Calculated properties

formula & space group & case & method & remark & result \\
\hline
orthorhombic Cd5Nb4Ta & Amm2 & - & r2SCAN with the coupling to phonons & - & linear specific heat coefficient at the r2SCAN level 27.12 mJ/(mol K²) \\
trigonal CdCoF2Ge8O40Si3Tb11 & P-3m1 & - & r²SCAN & 4f moments left out & magnetization M 0.0 Bohr magnetons per atom \\
orthorhombic Cs2Te2 & Pbam & (110) facet & r2SCAN+rVV10 & - & γ_surf 0.3 J/m^2 \\
orthorhombic O4PtV & Cmmm & temperature: 300 & Boltzmann equation in r2SCAN+U & - & mean relative phonon linewidth at 300 K (BTE, r2SCAN+U) 0.94 %; relative contribution of phonon coherences to the lattice thermal conductivity at 300 K (BTE, r2SCAN+U) 0.45 % \\
mitrofanovite Pt3Te4 & - & - & r2SCAN+rVV10 & - & shear modulus G 35 GPa; elastic modulus 89 GPa \\
hexagonal NNd & P63mc & - & r2SCAN, harmonic & - & min. optical phonon freq. at Γ (DFT-r2SCAN, neg. if imag.) 129 cm-1; highest Γ-point phonon frequency without LO-TO splitting (r2SCAN) 409 cm-1; lowest r2SCAN phonon frequency at zone-boundary points q = G/2 (negative if imaginary) 55 cm-1; r2SCAN imaginary soft-mode frequency (most negative value, 0 if none) 0 cm-1; maximum phonon energy ħω_max (r²SCAN) 564 cm-1; r²SCAN mean phonon frequency 267 cm-1 \\
calcite-type AlBO3 & R-3c & - & HSE06+D3 & - & magnetization M 0.0 Bohr magnetons per atom \\
tetragonal Ag2AlInTe4 & I-4 & - & r²SCAN & - & bulk modulus B 44 GPa \\
orthorhombic Cl4CuPd & Pbam & - & HSE06 & - & calculated minimum direct band gap 2.59 eV \\
monoclinic BaMgN4SrW & P21/m & - & r²SCAN & - & magnetization M 0.0 Bohr magnetons per atom \\
orthorhombic Ga3In2NO6 & Pmma & - & r²SCAN & - & calculated band-gap energy 1.6 eV \\
rhombohedral Mo2O11V2 & R-3m & - & r2SCAN+U & - & bulk modulus B 52 GPa \\
orthorhombic CuO2Sc & Pna21 & - & r²SCAN & - & average O 1s screening shift 1.18 eV \\
Li2Nb5Pd & Cmmm & - & r²SCAN & - & E_form 0.0 eV/atom \\
SrCu6O4 & Pbcn & - & r2SCAN+U & - & shear modulus G 11 GPa; elastic modulus 32 GPa \\
ZnAlSbTe & R3m & - & r2SCAN+rVV10 & - & density 4.95 g/cm³; energy above the convex hull of competing phases 9 meV/atom; cohesion energy 3.06 eV/atom \\